We ran TASK on V_O + 2 H near the a-SiO$_2$/a-InGaZnO$_4$ interface (in the amorphous InGaZnO$_4$, 2.2 Å away from interface 1) (remark: one site in one model; a metastable level in HSE06; the passivant doesn't stay bonded at the defect; includes a wider rearrangement of the stack; the same calculation in HSE06 missed its lab check) and found that its +3/+2 trap level above the valence band edge of amorphous InGaZnO$_4$ is 1.13 eV. We ran HSE06 ΔSCF on r2SCAN geometries on the O atom (of those within 4 Å) whose 1s level changes most at an O vacancy (charge 0) in a-In–Ga–Zn–O with cation ratio In:Ga:Zn = 2:3:1 (remark: not checked against measurements; a learned potential made the glass; some sites may ionize in a larger cell) and found that its O 1s core-level shift (CLS) averaged over 7 sites and referenced to the mean O binding energy in the defect-free film is -0.23 eV, its XPS binding-energy shift of O 1s from the oxygen average in the defect-free film (lowest value among 7 sites) is -0.67 eV, its O 1s core-level binding energy shift relative to the O average in the defect-free film (maximum over 7 sites) is 0.43 eV and its O 1s binding energy shift scatter (1σ, 7 sites) is 0.41 eV.